{"formula": "La4CuZn", "sg": "P4/mmm", "case": "Ni-for-Cu substitution (Ni_Cu), 1 in 4", "xc": "r2SCAN", "lattice constant a [Å]": 3.758, "lattice constant c [Å]": 12.78, "mean distance from the doped site to its 8 nearest neighbours [Å]": 3.064, "change in volume per atom [%]": 0.147}
{"formula": "CsTe", "sg": "Pbam", "case": "Ba-for-Cs substitution (Ba_Cs), 25% Ba", "xc": "TASK", "net spin moment of the cell [μB]": 0.997, "largest spin moment on one atom [μB]": 0.275}
{"formula": "CoPdGe2Si2(11-20) surface", "sg": "R3m", "case": "7.9 Å film", "xc": "HSE06", "remark": "doubtful: it includes the strain energy of another functional's geometry", "surface energy [J/m2]": 1.2}
{"formula": "Ga3AlBAs5", "sg": "Cm", "case": "Fe-for-Ga substitution (Fe_Ga) (site 2 of 3), 1 in 15", "xc": "HSE06+SOC", "remark": "doubtful", "theoretical widest gap near the Fermi level [eV]": 1.192, "theoretical gap between filled and empty levels [eV]": 0.501}
{"formula": "ZrPd4Al3", "sg": "R-3m", "case": "Ta-for-Zr substitution (Ta_Zr), 1 in 4", "xc": "HSE06", "density of states within about 0.4 eV of the Fermi level [states/eV per atom]": 0.380}
{"formula": "AlB2-type YB2", "sg": "P6/mmm", "case": "K substituting for Y, 1 in 8", "xc": "LDA", "remark": "doubtful: it includes the strain energy of another functional's geometry", "substitution energy [eV]": 5.4}
{"formula": "TiCl2", "case": "Zr-for-Ti substitution (Zr_Ti) in a sheet, 1 in 12", "xc": "HISS", "theoretical widest gap near the Fermi level [eV]": 1.485, "theoretical gap between filled and empty levels [eV]": 1.485}
{"formula": "ordered GaSe0.25S0.75", "sg": "P-6m2", "xc": "DD-r²SCANH", "theoretical widest gap near the Fermi level [eV]": 2.545, "theoretical gap between filled and empty levels [eV]": 2.545}
{"formula": "Fe2PtNi", "sg": "I4/mmm", "xc": "HSE06", "density of states within about 0.4 eV of the Fermi level [states/eV per atom]": 0.421, "spin polarisation near the Fermi level [%]": -58.70, "largest spin moment on one atom [μB]": 3.340}
{"formula": "CaIr2GaSi", "sg": "P4/nmm", "xc": "PBEsol", "bulk modulus [GPa]": 157}
{"formula": "KBaHgSb(110) surface", "sg": "F-43m", "case": "14.4 Å film", "xc": "N12-SX", "electron affinity [eV]": 2.0}
{"formula": "CaCoMnGe2", "sg": "I-4m2", "case": "(100) surface, 5.9 Å film", "xc": "r2SCAN", "net magnetic moment [μB/atom]": 0.9}
{"formula": "Si4Ge3Sn", "sg": "Pmm2", "case": "neutral Sn vacancy, 32-atom cell", "xc": "r2SCAN", "mean outward shift of the defect site's first shell of neighbours [Å]": -0.373, "largest shift of a host atom [Å]": 0.632}
{"formula": "Fr2AgSbCl6", "sg": "Fm-3m", "case": "neutral missing Fr atom (v_Fr), 30-atom cell, from the pure elements", "xc": "HSE06", "remark": "doubtful: it includes the strain energy of another functional's geometry", "formation energy [eV]": 4.3}
{"formula": "Ba2Cu3O5", "sg": "Immm", "case": "(010) surface, 3.9 Å film", "xc": "r2SCAN", "mean distance to the nearest neighbour [Å]": 2.011, "distance between the film's outermost nuclei [Å]": 5.519, "shortest distance between two atoms [Å]": 1.822}
{"formula": "Be2CdHgTe4", "sg": "I-4", "case": "neutral Te vacancy, 40-atom cell, from the pure elements", "xc": "HSE06", "remark": "doubtful: it includes the strain energy of another functional's geometry", "formation energy [eV]": 2.4}